DFT results

Formula & Symmetry & Case & Theory & Ionization potential [eV] \\
\hline
NaCuHfSe$_3$(100) surface & No. 62 & - & r²SCAN & 3.49 \\
Ba$_4$Sr$_2$C$_9$(13-1) surface & No. 12 & - & r2SCAN+rVV10 & 2.50 \\
FrLuO$_2$(0001) surface & No. 166 & - & r2SCAN+rVV10 & 2.22 \\
CsMoTcO7 & Pnnm & (100) surface & r2SCAN+U+rVV10 & 7.01 \\
Al2S3 & P321 & (0001) surface & r2SCAN+rVV10 & 5.31 \\
pyrochlore Lu$_2$Ge$_2$O$_7$(110) surface & No. 227 & - & r²SCAN & 6.16 \\
VO$_2$F(10-2) surface & No. 14 & - & r2SCAN+U+rVV10 & 8.97 \\
Bi2Sn2S5 & Pnma & (100) surface & r²SCAN & 5.36 \\
hexagonal perovskite barium nickel trioxide & - & (10-10) face, nonmagnetic calculation & r2SCAN+U & 4.20 \\
ZnUO$_4$(001) surface & No. 74 & - & r²SCAN & 7.18 \\
LaNbO$_4$(100) surface & No. 141 & - & r2SCAN+rVV10 & 7.30 \\
Zn$_{23}$SiS$_{24}$(010) surface & No. 8 & - & r²SCAN & 4.60 \\
CuAs$_2$O$_4$(110) surface & No. 135 & - & r2SCAN+U+rVV10 & 6.40 \\
monoclinic Ba$_2$TiO$_4$(010) surface & - & - & r²SCAN & 4.54 \\
AgTaS$_3$(001) surface & No. 63 & - & r2SCAN+rVV10 & 5.65 \\
Fe$_2$O(NO$_3$)$_4$(20-1) surface & No. 5 & - & r2SCAN+U+rVV10 & 8.11 \\